Formula	Symmetry	System	Method	Remark	Surface formation energy [J/m2]
YCuAs2	I4/mmm	(100)-oriented surface, 3.9 Å film	HSE06	doubtful: it includes the strain energy of another functional's geometry	0.98
KZnSb	P-6m2	(11-20)-oriented surface, 9.0 Å film	PET-OMat-S (machine-learned potential)	-	0.34